DFT results

C23H11F5Se2S2 in No. 2 by rVV10 → E_f -0.20 eV per atom
GaZnTiMg in No. 47 by DFT-LDA → E_f -0.30 eV per atom
SnAu2Sb in No. 123 by DFT-LDA → density of states within about 0.2 eV of the Fermi energy 0.443 states/eV per atom, avg. Fermi velocity v_F 11.39 10⁵ m/s
LiCoLa2C in No. 123 by PBEsol+DMFT → largest local d moment surviving at long times in the paramagnet 0.158 Bohr magnetons, largest instantaneous d-shell moment m_inst 1.516 Bohr magnetons, quasiparticle mass enhancement factor m*/m_b 1.137
Zn3Sr2BaO6 in No. 5 by rigid-ion Morse (force field) (remark: without LO-TO splitting) → maximum zone-center phonon frequency (no LO-TO splitting) 738 1/cm
HfCu2MgTe4 in No. 121 by r2SCAN meta-GGA (remark: doubtful) → directionally averaged hole effective mass (harmonic mean) 0.960 m_0
W3Ru2Ni in P4/mmm by DFT (PBEsol) → lowest optical phonon frequency at Γ (imaginary shown as negative) 82.16 1/cm
ZrTi2MoZn2 in Cmmm, -1.5% uniaxial strain along [001] by HSE06 hybrid DFT → calculated energy gap 0.00 eV
IrFe2Rh6Ti3 in No. 12 by HSE06 hybrid DFT (remark: doubtful: the cell isn't fully relaxed) → cell volume per atom 13.9 Å^3/atom
Sn2HfS2Se4 in No. 8, +2.4% uniaxial strain parallel to [010] by rev-vdW-DF2 → strain energy E_s 4.252 meV atom⁻¹, longitudinal stress in uniaxial tension (+) or compression (−) 2.240 GPa
CoFe3Ni4 in P4/mmm, +1.5% shear strain between [100] and [001] by DFT (PBEsol) → average nearest-neighbor distance ⟨d_NN⟩ 2.449 Å, shortest Fe–neighbor distance in the first coordination shell 2.452 Å, maximum first-shell bond length around iron 2.513 Å
cubic perovskite strontium metasilicate, ε_biax = -1.5% in the (001) plane, all other strains zero by r²SCAN0 → calculated min. direct gap 7.502 eV, strain energy E_s 8.458 meV atom⁻¹, mean in-plane normal stress in the tension-positive convention -9.197 GPa
Zn2AgLa in No. 225, at the lattice parameters of ZrAgZn2 by r2SCAN meta-GGA → reflectance (589 nm) 55.87 %, optical constant n at 589 nm 3.254, extinction coefficient k at 589 nm 3.376, optical constant n at 193 nm 2.314, extinction coefficient k at 193 nm 1.925
SnMo2ZrSe8 in No. 10, under 4 GPa by SCAN+rVV10 → density of states within about 0.4 eV of the Fermi energy 0.357 states/eV per atom
Al3Ga2BAs6 in No. 8 by GFN1-xTB (tight binding) → shear modulus (VRH average) 31.15 GPa, Hill Young's modulus E_H 81.44 GPa, Poisson's ratio (Hill) 0.307, empirically estimated Vickers hardness 4.703 GPa, longitudinal sound velocity v_l (polycrystalline) 4.981 km/s, transverse wave speed c_T in a polycrystalline solid 2.627 km/s
Ga3Rh4Sc in No. 47 by PET-OMat-S (machine-learned potential) (remark: without LO-TO splitting) → maximum zone-center phonon frequency (no LO-TO splitting) 267 1/cm
NbSTe in No. 216 by DFT (PBEsol) → density of states within about 0.4 eV of the Fermi energy 0.679 states/eV per atom
Mn6SSe4Te in P3m1 by DFT-LDA → density of states within about 0.4 eV of the Fermi energy 0.752 states/eV per atom, spin polarisation near the Fermi level -69.10 %, maximum atom-resolved spin moment 4.634 Bohr magnetons
TaSr6O8 in No. 225 by SOGGA → cell volume per atom 17.1 Å^3/atom
Zn2PtO4 in Cmmm by DFT (PBEsol) (remark: doubtful) → average high-frequency dielectric constant 5.436, long-wavelength refractive index n_∞ averaged over polarisation directions 2.332
BiInZr4 in No. 65, ε_biax = +2% in the (100) plane by r2SCAN meta-GGA → cell volume per atom 23.6 Å^3/atom
Y2Co4Si3P in P4mm, spins alternating (001) planes by SOGGA → cell volume per atom 13.8 Å^3/atom
Co7Ti in No. 225, ε_biax = -2.25% in the (001) plane, all other strains zero by DFT-LDA → density of states within about 0.2 eV of the Fermi energy 1.508 states/eV per atom, spin polarisation near the Fermi level 2.48 %, maximum atom-resolved spin moment 1.106 Bohr magnetons
delafossite CoPdO2, +1% uniaxial strain parallel to [0001] by r2SCAN meta-GGA → density of states within about 0.2 eV of the Fermi energy 0.128 states/eV per atom, strain energy E_s 1.609 meV atom⁻¹, longitudinal stress in uniaxial tension (+) or compression (−) 5.049 GPa